calcium hafnium oxide (Ca2HfO4) [P4122] by r2SCAN => bulk modulus 121 GPa
indium hafnium nitride (InHf2N3) [P-3m1] by r2SCAN => bulk modulus 135 GPa
barium titanium niobium oxide (Ba2TiNbO6) [Fm-3m] by r2SCAN => bulk modulus 180 GPa
2H-WS2 [P63/mmc] by r2SCAN+rVV10 => bulk modulus 60 GPa; vs measured: bulk modulus = 61 GPa
Ta2Hf2Y3LaN10 [Pm] by PBEsol => bulk modulus 187 GPa
BaY2Hf4Se12 [P-31m] by r2SCAN+rVV10 => bulk modulus 34 GPa
Sr-Hg-In compound SrHg2In [Cmcm] by r2SCAN+rVV10 => bulk modulus 48 GPa
barium molybdenum oxide (Ba2MoO5) [Pna21] by r2SCAN => bulk modulus 68 GPa
ruthenium iridium silicide (Ru15IrSi16) [Fm-3m] by r2SCAN => bulk modulus 281 GPa
iridium aluminum silicide (Ir19Al17Si25) [Imm2] by r2SCAN => bulk modulus 184 GPa
V-Tc compound V2Tc [P-3m1] by r2SCAN => bulk modulus 246 GPa
cobalt gold aluminum silicide (Co2Au4Al2Si) [I4/mmm] by r2SCAN => bulk modulus 169 GPa
SnGeO4 [P21/c] by r2SCAN => bulk modulus 222 GPa
sodium thallium hafnium nitride (Na2TlHf6N9) [P-31m] by PBEsol => bulk modulus 139 GPa
ThSb3N [P4/nmm] by r2SCAN+rVV10 => bulk modulus 80 GPa
calcium scandium aluminum oxide (Ca2ScAlO5) [Pnma] by r2SCAN => bulk modulus 127 GPa
PtAlSi [Cmce] by r2SCAN => bulk modulus 170 GPa
Ta-Ru compound Ta4Ru [I4/m] by r2SCAN => bulk modulus 230 GPa
Sr2Ba2SiTe2 [I212121] by r2SCAN+rVV10 => bulk modulus 31 GPa
CoFeHfScSi2 [Pmn21] by r2SCAN => bulk modulus 139 GPa
metaarsenic acid [C2/c] by r2SCAN+D4 => bulk modulus 75 GPa
Mg-Cu-Ga compound MgCuGa2 [Pnma] by r2SCAN => bulk modulus 80 GPa
lead tin telluride (Pb3SnTe4) [Pmm2] by r2SCAN+rVV10 => bulk modulus 40 GPa
Cu-Pt-Al compound Cu2PtAl [I-4m2] by r2SCAN+rVV10 => bulk modulus 190 GPa